reaction Ru(EtCp)2* → Ru(cyclo[C(CHCH3)CHCHCHCH])(EtCp)* + H* on Ru(0001) precovered with 3.8 CO per nm², 1.59 nm² cell; optB88-vdW//rev-vdW-DF2 (remark: the same calculation in rev-vdW-DF2 missed its lab check on clean surfaces' barriers; any barrier to entering the layer is left out); E_TS relative to the gas-phase reactant: -1.30 eV